First-principles data

r²SCAN run on SnInAu2, (100)-oriented film, thickness ≈ 8 Å, indexed as {11-20} in the underlying hexagonal cell, Ag substituted for the outermost In finished: electronic density of states near the Fermi level (within about 0.2 eV) = 0.350 states/eV per atom
HISS run on Ag5La4Ca [P4/mmm, #123] finished: electronic density of states near the Fermi level (within about 0.2 eV) = 0.628 states/eV per atom
GGA-PBEsol run on RhCo2Al3 [P4/mmm], (110) surface, 4.1 Å film finished: electronic density of states near the Fermi level (within about 0.2 eV) = 1.266 states/eV per atom, spin polarisation of the electronic states near the Fermi level = -53.41 %, max. atomic spin moment ms = 0.706 Bohr magnetons
r²SCAN run on Ga3MgBa, (100)-oriented film, film thickness ~14 Å finished: electronic density of states near the Fermi level (within about 0.2 eV) = 0.410 states/eV per atom
GGA-PBEsol run on Ga2Sc2La [I4/mmm, #139] finished: electronic density of states near the Fermi level (within about 0.2 eV) = 0.868 states/eV per atom, shear modulus (VRH average) = 37.11 GPa, Young's modulus (Voigt–Reuss–Hill average) = 94.20 GPa, elastic stiffness coefficient c11 = 91.68 GPa, elastic stiffness coefficient c12 = 57.41 GPa, elastic stiffness coefficient c13 = 47.44 GPa
r2SCAN+SOC run on (11-20) ordered W0.25Mo0.75Ru surface [P-6m2, #187], 4.1-Å-thick slab finished: electronic density of states near the Fermi level (within about 0.2 eV) = 1.102 states/eV per atom
GGA-PBEsol run on MgAg2Cu [I-4m2], (100) surface, 9.8 Å film finished: electronic density of states near the Fermi level (within about 0.2 eV) = 0.363 states/eV per atom
r²SCAN run on (1 0 0) Pd3Pt surface [I4/mmm, #139], 3.9-Å-thick slab finished: electronic density of states near the Fermi level (within about 0.2 eV) = 1.882 states/eV per atom
WC run on (1 1 0) GaInZrSc surface [P4mm, #99], 8.7-Å-thick slab finished: electronic density of states near the Fermi level (within about 0.2 eV) = 0.978 states/eV per atom
r2SCAN+rVV10 run on AlCuNiTi [F-43m, #216] finished: electronic density of states near the Fermi level (within about 0.2 eV) = 0.479 states/eV per atom, average vF = 3.310 10⁵ m/s
GGA-PBEsol run on (1 1 0) SnCu2Sc2 surface [Cmmm, #65], 11.8-Å-thick slab finished: electronic density of states near the Fermi level (within about 0.2 eV) = 0.778 states/eV per atom
vdW-DF2 run on (1 1 0) NbTi surface [I4/mmm, #139], 11.4-Å-thick slab finished: electronic density of states near the Fermi level (within about 0.2 eV) = 1.530 states/eV per atom
GGA-PBEsol run on V2Ti2ZrN5 [I4/mmm, #139] finished: electronic density of states near the Fermi level (within about 0.2 eV) = 0.560 states/eV per atom, shear modulus (VRH average) = 173.2 GPa, Young's modulus (Voigt–Reuss–Hill average) = 434.4 GPa, elastic stiffness coefficient c11 = 530.8 GPa, elastic stiffness coefficient c12 = 243.1 GPa, elastic stiffness coefficient c13 = 127.9 GPa
rev-vdW-DF2 run on InPt3Rh [Cmcm, #63] finished: electronic density of states near the Fermi level (within about 0.2 eV) = 0.983 states/eV per atom
rMS-RPBEl run on La3AuGa2 [P4/mmm], (110) surface, 7.9 Å film finished: electronic density of states near the Fermi level (within about 0.2 eV) = 0.969 states/eV per atom
GGA-PBEsol run on TiFeIrGa [F-43m], (110) surface, 8.4 Å film finished: electronic density of states near the Fermi level (within about 0.2 eV) = 0.711 states/eV per atom, spin polarisation of the electronic states near the Fermi level = -51.92 %, max. atomic spin moment ms = 1.739 Bohr magnetons
DFT-LDA run on InHf2B2 [Cmmm, #65] finished: electronic density of states near the Fermi level (within about 0.2 eV) = 0.305 states/eV per atom
rev-vdW-DF2 run on (0 0 1) CuRu6Ta5 surface [Immm, #71], 6.6-Å-thick slab finished: electronic density of states near the Fermi level (within about 0.2 eV) = 0.918 states/eV per atom
BEEF-vdW run on (11-20) Sr2Ba5 surface [R-3m, #166], 3.4-Å-thick slab finished: electronic density of states near the Fermi level (within about 0.2 eV) = 3.296 states/eV per atom
GGA-PBEsol run on Pd2NiGe4 [R-3m], (11-20) surface, 7.7 Å film finished: electronic density of states near the Fermi level (within about 0.2 eV) = 0.438 states/eV per atom
MS0 run on (11-20) Sc2SbTe surface [R3m, #160], 8.1-Å-thick slab finished: electronic density of states near the Fermi level (within about 0.2 eV) = 0.560 states/eV per atom
TM run on Ir2Mo, (001)-oriented film, thickness ≈ 11 Å, indexed as {0001} in the underlying hexagonal cell finished: electronic density of states near the Fermi level (within about 0.2 eV) = 0.892 states/eV per atom
HSE run on (0 1 0) Ga3Co7 surface [C2/m, #12], 4.0-Å-thick slab (remark: doubtful: the cells may be in different spin or electronic states, so their differences needn't come from the stated change) finished: electronic density of states near the Fermi level (within about 0.2 eV) = 0.224 states/eV per atom, spin polarisation of the electronic states near the Fermi level = 19.93 %, max. atomic spin moment ms = 2.197 Bohr magnetons
HSE run on TaZr4C4 [I4/m, #87] finished: electronic density of states near the Fermi level (within about 0.2 eV) = 0.396 states/eV per atom
r²SCAN run on Cu2AuPd2, (001)-oriented film, thickness ≈ 9 Å, indexed as {110} in the underlying tetragonal cell, Ni substituted for the outermost Pd finished: electronic density of states near the Fermi level (within about 0.2 eV) = 0.599 states/eV per atom, spin polarisation of the electronic states near the Fermi level = -40.91 %, max. atomic spin moment ms = 0.955 Bohr magnetons
r²SCAN run on Ag5Ti2 [I4/mmm, #139] finished: electronic density of states near the Fermi level (within about 0.2 eV) = 0.350 states/eV per atom
r²SCAN run on (0 0 1) InZn5Zr6 surface [Immm, #71], 19.6-Å-thick slab finished: electronic density of states near the Fermi level (within about 0.2 eV) = 0.737 states/eV per atom
r2SCAN+D3(BJ)-ATM run on (0 1 0) InZn3Ca2 surface [Cm, #8], 4.5-Å-thick slab finished: electronic density of states near the Fermi level (within about 0.2 eV) = 0.674 states/eV per atom
r²SCAN run on (1 1 0) GaCa2Sr surface [P4/mmm, #123], 7.9-Å-thick slab finished: electronic density of states near the Fermi level (within about 0.2 eV) = 0.889 states/eV per atom
r2SCAN+rVV10 run on TiNb2Se6 [C2/m, #12], free-standing 2D crystal, 2-layer slab finished: electronic density of states near the Fermi level (within about 0.2 eV) = 0.567 states/eV per atom
MS0 run on (0 1 0) Au2RhBa5 surface [Pbam, #55], 13.4-Å-thick slab finished: electronic density of states near the Fermi level (within about 0.2 eV) = 0.799 states/eV per atom
v2-sregTM run on Bi2Ni3Te2, (001)-oriented film, ~12 Å thick, indexed on the ordered crystal's axes, outermost Bi replaced by Sb finished: electronic density of states near the Fermi level (within about 0.2 eV) = 0.601 states/eV per atom